Computed values

With DD-PBE0, we obtain for a single water molecule incorporated molecularly or as two hydroxyl groups in amorphous indium gallium zinc oxide (In:Ga:Zn = 1:1:4) (at a site beside a void where it rests at charge 0 as two hydroxyls, with O bonded to Zn at 1.97 Å, Zn at 1.98 Å, Zn at 2.00 Å, and O bonded to Zn at 1.88 Å, Zn at 2.10 Å, Ga at 2.14 Å, Fermi level at the conduction band minimum, against water vapour) (remark: a learned potential made the glass; not checked against measurements, and a related check on crystals missed; without dispersion; one site in one model) an E_form, charge state 0 of -1.39 eV.
Calculations on a Zn atom (bonded to 4 O at 1.89 to 2.04 Å) in a-InGaZnO4 (low density, 4.75 g/cc) (quenched sample no. 4, free of defects) with LAK on r2SCAN geometries (remark: such values missed their lab check; a learned potential made the glass) yield a ⁶⁷Zn quadrupole coupling C_Q (eQV_zz/h) of 23.7 MHz.
Calculations on the antipolar Pbca phase of ZrO2 with 6.25% Ge substitution on the cation sublattice (in-plane lattice fixed to the polar phase's (001) plane at -3% biaxial strain, most stable orientation of this phase, one Zr30Ge2O64 special quasirandom structure) with DFT-LDA (remark: not checked against measurements) yield a minimum pseudocubic lattice parameter of 4.848 Å, an intermediate-length cell edge in the pseudocubic setting of 5.071 Å and a pseudocubic long-axis length of 5.219 Å.
With rev-vdW-DF2//r2SCAN+rVV10, we obtain for the reaction HF(g) → HF(surface, split or whole) on HF/hydroxylated In2O3(111) (bixbyite, 3.4 HF per nm² adsorbed on a surface with 3.4 bridging OH per nm²) (cell area 1.78 nm²) (remark: not checked against measurements; a rebuilt layer, which a real surface needn't reach) an average ΔE of reaction over the coverage range from zero to the present coverage of -1.27 eV and an interval-averaged reaction energy (coverage from 2.3/nm² to the current coverage) of -1.17 eV.
Calculations on Sc-doped Σ9 (221)[1-10] symmetric tilt grain boundary of fcc Cu (A = 0.77 nm² per solute) with RPBE (remark: only its sign in r2SCAN was checked against measurements) yield a Rice-Wang strengthening energy per solute atom (positive = strengthening, negative = embrittling), solute in its most stable site on either fracture surface of 0.16 eV.
With HSE06-D3(BJ)//r2SCAN+rVV10, we obtain for the reaction O-H* + SiH2(NEt2)2 → O-SiH(NEt2)2* + H2 (SiH2(NEt2)2 = bis(diethylamino)silane) on amorphous SiO2 with 4.1 OH/nm² (supercell area of 1.45 nm²) (remark: r2SCAN+rVV10 missed its lab check on barriers; one patch of a glass that a learned potential made; the adsorbed and transition states count from slightly different forms of the surface; the slab has a lower form) a barrier height measured from the adsorbed state of 1.42 eV.
Calculations on the vacancy-nitrogen pair (V_Si–N_Si) in Si (total magnetization (μB): 0 for q = +1, 1 for q = 0) with HISS yield a configuration-coordinate difference ΔQ between the q = +1 and q = 0 equilibrium geometries of 3.93 amu^½ Å and a maximum atomic displacement between charge states +1 and 0 of 0.39 Å.
Calculations on the gas-phase dissociative ionization e⁻ + SiMe2(nBu) → SiMe(nBu)⁺ + CH3 + 2 e⁻ with PBE0-D3(BJ)//ωB97X-D3(BJ) (remark: not checked against measurements) yield a thermodynamic threshold energy at 0 K of 9.70 eV.
Calculations on Mo in place of one Ru atom in the top plane of the stepped Ru(10-15) surface with RPBE on rescaled rev-vdW-DF2 geometries (remark: the same calculation in rev-vdW-DF2 missed its lab check on pure metals) yield a substitutional formation energy E_form (Mo supplied by solid molybdenum, Ru removed to solid ruthenium) of -0.16 eV and a segregation energy E_seg with respect to the same type of site at a depth of 3.9 Å (negative if this site is favoured) of 0.18 eV.
Calculations on interstitial Co in ZrO2 (P42/nmc) with G0W0 from r2SCAN + r2SCAN relaxation energies (remark: a lower state may be missing; less sure for a partly filled d or f shell; an unsure finite-size correction; the host's gap may be too narrow; not converged with the cell's size; not checked against measurements) yield a transition level ε(+5/+6) measured from the VBM of 1.33 eV.
With r2SCAN meta-GGA, we obtain for the 24 Zn atoms in amorphous indium gallium zinc oxide with an atomic ratio of In:Ga:Zn = 3:1:2 (quenched sample no. 4, free of defects) (remark: such values missed their lab check; a learned potential made the glass) an absolute zinc-67 quadrupolar coupling C_Q averaged over all zinc atoms of 20.9 MHz, an average magnitude of C_Q(⁶⁷Zn) for the 18 Zn atoms bonded to 4 O of 21.3 MHz and an average magnitude of C_Q(⁶⁷Zn) for the 6 Zn atoms bonded to 5 O of 19.6 MHz.
With transition-state theory on r2SCAN+rVV10, we obtain for the reaction O-H* + HfCp(NMe2)3 → O-Hf(C5H5)(NMe2)2* + HNMe2 (HfCp(NMe2)3 = (cyclopentadienyl)tris(dimethylamido)hafnium) at a full inhibitor layer of 2,2,6,6-tetramethyl-3,5-heptanedione (enol) (bound by Hthd + OH* → C11H19O2* + H2O; 1.7 per nm²), less one molecule per cell, on amorphous HfO2 with 6.7 OH per nm² (1.19 nm² cell, gas at 10 Pa) (remark: not checked against measurements; one patch of a glass that a learned potential made; with estimated vibrations) an Arrhenius activation energy of the reaction from the adsorbed state at 250 °C of 0.22 eV, a log10 of the attempt frequency for reaction from the adsorbed state in s⁻¹ at 250 °C of 11.0, a log10 k_fwd (k_fwd in s⁻¹, adsorbed reactant) at 250 °C of 8.8, a decadic logarithm of the reverse reaction rate constant, k in s⁻¹, at 250 °C of 10.3 and a base-10 logarithm of the reactive sticking coefficient, 250 °C of -0.6.
With ωB97M-V/C-PCM//B3LYP-D4, we obtain for Si–Ge bond oxidation in Si(GeH3)2(OH)-GeH3 (SiGe cluster model) by aqueous H2O2 (reactants plus 3 explicit H2O, etchant conc. 1 M, multistep oxidative route) (remark: this method missed its lab check; in ωB97M-V/SMD it lies below a neighboring minimum, so is no barrier from that side) a G(TS1) − G(separated reactants) for Si–O bond formation with H transfer at 25 °C of 76.6 kJ/mol.
Calculations on an O atom (of a hydroxyl; neighbours Zn at 2.09 Å (which has 4 O), In at 2.19 Å (6 O), In at 2.20 Å (6 O); H at 0.998 Å; 1.0 Å from the defect) at interstitial H (charge +1; as a hydroxyl; nearest metals In at 2.6 Å, Zn at 2.7 Å, In at 2.7 Å, In at 2.7 Å and In at 2.8 Å) in amorphous In-Ga-Zn oxide (In:Ga:Zn = 2:1:2) with LAK with a full core hole on r2SCAN geometries (remark: such values missed their lab check; a learned potential made the glass) yield an O K-edge absorption onset shift relative to the same atom without the defect of 2.35 eV and an O K-edge absorption centroid shift relative to the same atom without the defect of 1.28 eV.
With DFT (PBEsol), we obtain for C on S's site next to Ti on Mo's site in 2H-MoS2 (P63/mmc) (2H polytype, at the measured lattice, charge -1, Cs symmetry, local vibrational mode: the 2nd highest of 3) a harmonic wavenumber ν̃ of 621 cm^-1.
Calculations on the gas-phase ion-pair formation e⁻ + Ti(NH2)(NMe2) → Ti(NH2)⁺ + NMe2⁻ + e⁻ with B2GP-PLYP-D3(BJ)//ωB97X-D3(BJ) (remark: not checked against measurements; a structure keeps a stray imaginary mode) yield a thermodynamic threshold energy at 0 K of 9.37 eV.